Simulation summary

tetragonal BaZn3 in No. 123 was studied in r²SCAN (remark: without LO-TO splitting), where its highest-frequency Γ mode without LO–TO splitting equals 158 cm⁻¹.
Ti3Rh2Pd in P4/mmm was studied in SevenNet-0 (machine-learned potential), where its lowest optical phonon frequency at Γ (imaginary shown as negative) equals 51.58 cm⁻¹.